First-principles data

Task: estimate the r2SCAN+rVV10 result for a LaYAl2(110) slab (No. 123) (10.3 Å thick film).
Answer: work function 3.00 eV